{"formula": "monoclinic RuEuSi2 (001)", "sg": "P21/m", "xc": "r2SCAN", "work function Φ [eV]": 4.02}
{"formula": "monoclinic FeCr3As4 (111)", "sg": "P2/m", "xc": "r2SCAN", "work function Φ [eV]": 4.87}
{"formula": "orthorhombic Mo3Ti (013)", "sg": "Immm", "xc": "r2SCAN", "work function Φ [eV]": 3.82}
{"formula": "hexagonal AlNiLu (10-10)", "sg": "P-62m", "case": "spin polarisation off", "xc": "r2SCAN", "work function Φ [eV]": 3.32}